V₂Ti₃Si₄ (P2₁/c, no. 14) by r2SCAN → electronic DOS in a window of about ±0.4 eV centered on the Fermi energy 0.470 states/eV per atom
LuIn₂ (P6/mmm, no. 191) by PBEsol+D3(BJ) → electronic DOS in a window of about ±0.4 eV centered on the Fermi energy 0.391 states/eV per atom
IrPd2NiSi4 (Pm) by LDA → electronic DOS in a window of about ±0.4 eV centered on the Fermi energy 0.252 states/eV per atom
Sr₄Pd₈Bi₃Sb (Fmm2, no. 42), +3% biaxial strain in the (010) plane by PBEsol → electronic DOS in a window of about ±0.4 eV centered on the Fermi energy 0.469 states/eV per atom, energy relative to the unstrained structure 12.28 meV/atom, average in-plane stress (tensile positive) 2.665 GPa
Y₃ScGa₂Se₆ (Cm, no. 8), +1.6% biaxial strain in the (100) plane, other dimensions held by HISS → electronic DOS in a window of about ±0.4 eV centered on the Fermi energy 0.392 states/eV per atom, energy relative to the unstrained structure 5.057 meV/atom, average in-plane stress (tensile positive) 2.017 GPa
FeGaO₄ (I4₁md, no. 109), +0.8% biaxial strain in the (001) plane by PBEsol → electronic DOS in a window of about ±0.4 eV centered on the Fermi energy 0.337 states/eV per atom, max. atomic spin moment ms 2.009 Bohr magnetons, energy relative to the unstrained structure 1.316 meV/atom, average in-plane stress (tensile positive) 2.727 GPa
CoPdAu2In (P3m1), +1% uniaxial strain along [0001] by HISS → electronic DOS in a window of about ±0.4 eV centered on the Fermi energy 0.326 states/eV per atom, max. atomic spin moment ms 2.057 Bohr magnetons, energy relative to the unstrained structure 0.884 meV/atom, uniaxial normal stress (compression negative) 1.341 GPa
K₃NiO₂ (P4₂/mnm, no. 136) by PBEsol → electronic DOS in a window of about ±0.4 eV centered on the Fermi energy 0.470 states/eV per atom, spin polarization near the Fermi level -98.35 %, max. atomic spin moment ms 0.744 Bohr magnetons
CrSbS2 (C2/m) by HSE12s → electronic DOS in a window of about ±0.4 eV centered on the Fermi energy 0.132 states/eV per atom, max. atomic spin moment ms 2.988 Bohr magnetons
NbSn2PtTe7Se (Pm) by r2SCAN → electronic DOS in a window of about ±0.4 eV centered on the Fermi energy 0.497 states/eV per atom
Nb₈Sn₃AuC₄ (Imm2, no. 44), at 3 GPa by r2SCAN+SOC → electronic DOS in a window of about ±0.4 eV centered on the Fermi energy 0.478 states/eV per atom
TiNiCo₆ (P4/mmm, no. 123), P4/mmm order with 33% unlike pairs by r2SCAN (remark: doubtful) → electronic DOS in a window of about ±0.4 eV centered on the Fermi energy 0.856 states/eV per atom, spin polarization near the Fermi level -79.24 %, max. atomic spin moment ms 1.762 Bohr magnetons
Hf₄ZrS₈Te₂ (C2/m, no. 12), at 1.5 GPa by rev-vdW-DF2 → electronic DOS in a window of about ±0.4 eV centered on the Fermi energy 0.205 states/eV per atom
MgNi₂O₅ (Cmcm, no. 63), spins ferromagnetic by PBEsol → electronic DOS in a window of about ±0.4 eV centered on the Fermi energy 0.587 states/eV per atom, spin polarization near the Fermi level -23.50 %, max. atomic spin moment ms 0.595 Bohr magnetons
HfW₂AlC₂ (P6₃/mmc, no. 194) by PBEsol → electronic DOS in a window of about ±0.4 eV centered on the Fermi energy 0.430 states/eV per atom
ZrCoSi (Pnma, no. 62) by r2SCAN+SOC → electronic DOS in a window of about ±0.4 eV centered on the Fermi energy 0.655 states/eV per atom
Ca₃Cu₂O₄Cl₂ (I4/mmm, no. 139), +2% biaxial strain in the (100) plane, other dimensions held by r2SCAN → electronic DOS in a window of about ±0.4 eV centered on the Fermi energy 0.146 states/eV per atom, energy relative to the unstrained structure 4.993 meV/atom, average in-plane stress (tensile positive) 2.959 GPa
CrSn12 (Im-3) by r2SCAN → electronic DOS in a window of about ±0.4 eV centered on the Fermi energy 0.512 states/eV per atom, spin polarization near the Fermi level 4.39 %, Hill-averaged shear modulus GH 6.54 GPa, Young's modulus E in the Hill approximation 18.76 GPa, elastic stiffness c11 57.21 GPa, elastic stiffness c12 42.98 GPa
TiRuSi (Pnma) by AM05 (remark: doubtful: the average over energy may be far from the value at the Fermi level itself, and can even change the other way) → electronic DOS in a window of about ±0.4 eV centered on the Fermi energy 0.586 states/eV per atom
MnNi₂ (P2₁/m, no. 11), +3% uniaxial strain along [100] by PBEsol → electronic DOS in a window of about ±0.4 eV centered on the Fermi energy 1.273 states/eV per atom, max. atomic spin moment ms 2.822 Bohr magnetons, energy relative to the unstrained structure 6.038 meV/atom, uniaxial normal stress (compression negative) 5.795 GPa
Y3InN2 (P63/mmc) by TM → electronic DOS in a window of about ±0.4 eV centered on the Fermi energy 0.372 states/eV per atom
Sn₂CdO₃ (P2₁/m, no. 11), on the lattice of Sn2ZnO3 by rev-vdW-DF2 → electronic DOS in a window of about ±0.4 eV centered on the Fermi energy 0.123 states/eV per atom
TiS₂ (Pa3̄, no. 205) by HSE06+D3(BJ) → electronic DOS in a window of about ±0.4 eV centered on the Fermi energy 0.236 states/eV per atom
Al₄B₂P₅Sb (P3m1, no. 156) by AM05 (remark: doubtful) → electronic DOS in a window of about ±0.4 eV centered on the Fermi energy 0.124 states/eV per atom
HfZrB (P2₁/m, no. 11), P21/m order with 64% unlike pairs by r2SCAN → electronic DOS in a window of about ±0.4 eV centered on the Fermi energy 0.570 states/eV per atom, energy difference ΔE with respect to the P2/m ordered configuration 1.384 meV/atom
MgCr5S8 (F-43m) by PBEsol → electronic DOS in a window of about ±0.4 eV centered on the Fermi energy 0.319 states/eV per atom, spin polarization near the Fermi level 96.10 %, max. atomic spin moment ms 3.116 Bohr magnetons
Mo₂Ti₃Hf₂N₇ (R3m, no. 160) by PBEsol → electronic DOS in a window of about ±0.4 eV centered on the Fermi energy 0.462 states/eV per atom
TaHf5O12 (C2/m), on the lattice of TaTi5O12 by PBEsol → electronic DOS in a window of about ±0.4 eV centered on the Fermi energy 0.230 states/eV per atom
Ca3LaRh4Sn8 (Cm), at 1 GPa by HSE06 → electronic DOS in a window of about ±0.4 eV centered on the Fermi energy 0.298 states/eV per atom
CuZn₇ (R3̄m, no. 166) by LDA → electronic DOS in a window of about ±0.4 eV centered on the Fermi energy 0.268 states/eV per atom
Ti₃Ru₄Ni₂Al₃ (P3̄m1, no. 164), P-3m1 order with 33% unlike pairs by WC → electronic DOS in a window of about ±0.4 eV centered on the Fermi energy 0.449 states/eV per atom, max. atomic spin moment ms 0.002 Bohr magnetons
Mn₈Co₁₀NiPd (I4/mmm, no. 139), +1.2% biaxial strain in the (001) plane by r2SCAN → electronic DOS in a window of about ±0.4 eV centered on the Fermi energy 0.868 states/eV per atom, spin polarization near the Fermi level 22.66 %, max. atomic spin moment ms 3.008 Bohr magnetons